formula; system; theory; remark; ²H quadrupolar coupling constant (C_Q) [MHz]; quadrupolar asymmetry parameter η_Q
amorphous In-Ga-Zn oxide (In:Ga:Zn = 1:3:6); "H atom (neighbours Zn at 1.68 Å (which has 3 O), Ga at 1.90 Å (4 O), Zn at 2.22 Å (4 O); nearest O at 2.42 and 2.46 Å) at an O vacancy with one H 4.0 Å away (charge -1; as H on metal; the missing O was bonded to 2 Ga and 2 Zn; the metals nearest to the vacant site are Ga at 1.3 Å, Zn at 1.8 Å, Zn at 2.0 Å, Zn at 3.1 Å and Ga at 3.6 Å)"; HSE06 on r2SCAN geometries; "such values missed their lab check, which had only other elements; a learned potential made the glass; metals trap two of the electrons, and in HSE06 such forms are almost never as stable as charge +1; includes a lasting rearrangement of the glass"; 0.043; 0.32